PW91 gives wurtzite boron nitride (10-10) (film thickness 11.0 Å) (remark: doubtful: it includes the strain energy of another functional's geometry) a surface formation energy of 2.28 J/m2.